1. GdAl3C3 (P63/mmc): r2SCAN net magnetization 1.00 μB/atom
2. K2CuIO6 (R3): r2SCAN net magnetization 0.00 μB/atom
3. Mg2ScCr3S8 (R-3m): r2SCAN net magnetization 0.00 μB/atom
4. VFe2Al5 (I4/mmm): r2SCAN (remark: the magnetic order is undecided) net magnetization 0.00 μB/atom
5. NaAgCl4 (P-1): r2SCAN+rVV10 net magnetization 0.00 μB/atom
6. Zr6FeGa2 (P-62m): r2SCAN net magnetization 0.00 μB/atom
7. Sc2Al3F15 (P-6m2): r2SCAN net magnetization 0.00 μB/atom
8. LuZrNi4B (F-43m): r2SCAN net magnetization 0.00 μB/atom